crystal  space group  case  functional  remark  result
zinc-blende GeSi  F-43m  interstitial H, ordered model, charge +1  DFT-PBEsol  rough, as an atom is too loosely held to be harmonic  on-site IFC of H (softest axis) 0.3 eV/Å²; middle eigenvalue of the on-site force-constant matrix of H 0.3 eV/Å²; on-site IFC of H (stiffest axis) 14.1 eV/Å²
crystalline SiGe (F-43m) containing 6.25 Tl_Ge impurities per hundred Ge sites (1.5×10²¹ cm⁻³)  -  non-SOC calculation, ordered alloy host at its undoped r2SCAN lattice constants, periodic neutral impurity array  HSE06 on r2SCAN geometries  not checked against measurements  VBM position above EF in the charged, jellium-compensated undoped cell with the same hole count 0.450 eV
SiI(a) → I(a) + Si(a) on the TaSi2(10-12) surface terminated by Si  -  -  RPBE//rev-vdW-DF2  the saddle is mainly another motion than the bond's breaking  forward barrier Ea,fwd, referenced to the adsorbed reactant 0.58 eV
bare tetragonal SrTiO3(001), TiO2-ended  -  etch step NF3(g) → F (on 1 Ti) + NF2 (on 1 Ti), where the NF2 is held only through its F, with no bond from its N to the surface (NF3 breaking its N-F bond), 1.21 nm² cell  r2SCAN+rVV10  -  atomic charge of the reacting Ti atom at the transition state from Bader analysis 2.34 e; atomic charge of the reacting O atom at the transition state from Bader analysis -1.23 e; atomic charge of the reacting N atom at the transition state from Bader analysis 0.83 e; atomic charge of the reacting F atom at the transition state from Bader analysis -0.48 e
H interstitial (H_i) near the interface, nitrided SiO2 on 4H-SiC polar faces  -  1.0 Å into the 4H-SiC from interface 1, the Si face, (0001), of 4H-SiC against nitrided SiO2, bonded to 1 C + 1 Si at charge +1, bonded to 2 Si at charge -1  HISS  one site in one model; a metastable level in HSE06; the same calculation in HSE06 missed its lab check  (+1/0) charge transition level above the VBM of 4H-SiC 2.55 eV
B–P pair (neutral atoms, isolated)  -  lowest-lying state found, measured from the free-atom dissociation limit  scalar-relativistic LDA  not checked against measurements  E_int at R = 0.7 Å 79.79 eV; E_int at R = 0.8 Å 51.54 eV; E_int at R = 0.9 Å 33.01 eV; E_int at R = 1 Å 19.74 eV; E_int at R = 1.1 Å 10.30 eV; E_int at R = 1.2 Å 3.952 eV
the gas-phase dissociative ionization e⁻ + In(acac) → In + acac⁺ (rearranged) + 2 e⁻  -  acac: acetylacetonato  r2SCAN-D4//ωB97X-D3(BJ)  not checked against measurements  thermodynamic threshold energy at 0 K 12.29 eV
single Co atom on free-standing graphene with a double vacancy in its 555-777 reconstruction  -  -  HSE06+rVV10 on r2SCAN+rVV10 geometries  the same calculation in r2SCAN+rVV10 missed its lab check  maximum binding energy over all sites, relative to the free atom (positive = bound) 1.86 eV; transition-state energy relative to the isolated atom, for passage through the sheet 1.19 eV; lowest-energy-site energy with respect to an adatom on the pristine monolayer -1.58 eV; transition-state energy of through-layer migration, adatom on the pristine layer as reference 1.46 eV